{"compound": "AgNi2Zr2(100) surface", "space_group": "No. 127", "system": "10.5 Å thin film", "method": "PBEsol", "work function [eV]": 3.68}
{"compound": "PdAu2", "space_group": "R-3m", "system": "(11-20) surface, 8.5 Å film", "method": "LDA", "work function [eV]": 5.21}
{"compound": "Fe", "system": "(0001)-oriented film, about 8 Å thick, with nickel in place of the outermost iron", "method": "PBEsol", "work function [eV]": 5.03}
{"compound": "Ag3Al2Zn3(010) surface", "space_group": "No. 12", "system": "4.6 Å thin film", "method": "HSE06", "work function [eV]": 4.33}